{"compound": "indium zirconium nitride InZr4N3", "space_group": "P6_3/mmc", "system": "(10-12) surface", "method": "r2SCAN meta-GGA", "E_vac − E_F [eV]": 3.06}
{"compound": "zinc indium gallium selenide ZnInGaSe4", "space_group": "I-4", "system": "(1 1 0) surface", "method": "r2SCAN meta-GGA", "remark": "may be polar", "surface formation energy [J m-2]": 0.57}
{"compound": "Mg2Ag5", "space_group": "C2/c", "system": "(010) surface", "method": "r2SCAN meta-GGA", "E_vac − E_F [eV]": 4.19}
{"compound": "zinc vanadium nitride Zn2VN3", "space_group": "Cmc2_1", "system": "wavelength: 405, thickness: 400, diameter: 20, bias: 0.8, gap: HSE06, bands: semilocal, electron mobility: 15", "method": "HSE06, without spin-orbit coupling", "remark": "with an input set by hand", "calculated energy gap of the photodiode's absorbing layer [eV]": 2.35}
{"compound": "Ca2Ga4Si5O18", "space_group": "Cccm", "method": "r2SCAN meta-GGA", "calculated density [g/cm^3]": 3.01, "E_compound − E_competing phases [meV per atom]": 40, "cohesive energy [eV atom⁻¹]": 5.86}
{"compound": "Ag2HgSnTeSe3", "space_group": "P1", "method": "r2SCANh", "calculated direct band gap [eV]": 0.57, "calculated density [g/cm^3]": 6.34, "E_compound − E_competing phases [meV per atom]": 3}
{"compound": "Mn-Fe compound MnFe8", "space_group": "I4/mmm", "method": "r2SCAN+DMFT at 600 K with a fixed double counting, paramagnetic, from the conductivity under 0.5 eV", "DMFT plasma energy from the partial conductivity sum rule with a cutoff of 0.5 eV [eV]": 5.32}
{"compound": "calcium bismuth fluoride Ca2BiF", "space_group": "Cmcm", "method": "r2SCAN meta-GGA", "calculated density [g/cm^3]": 5.08, "E_compound − E_competing phases [meV per atom]": 7, "cohesive energy [eV atom⁻¹]": 4.09}
{"compound": "X2-Y2SiO5", "space_group": "C2/c", "method": "r2SCAN+rVV10", "shear modulus μ [GPa]": 64, "E-modulus [GPa]": 155, "measured": "shear modulus 47 GPa (X2, ceramic), Young's modulus 123 GPa (X2, ceramic)"}
{"compound": "ordered HgTe0.8S0.2", "space_group": "R3m", "method": "r2SCAN+rVV10", "cell volume per atom [Å³ per atom]": 32.8}
{"compound": "magnesium vanadium nitride Mg2VN3", "space_group": "Cmc2_1", "method": "HSE06 hybrid DFT", "formation enthalpy [eV atom⁻¹]": -1.03}
{"compound": "wurtz-kesterite Ag2ZnSiS4", "method": "r2SCAN+rVV10, from the elastic constants", "v_L (polycrystal) [km/s]": 4.67, "S-wave velocity V_S of the polycrystalline aggregate [km/s]": 2.09, "Θ_D (elastic) [K]": 255}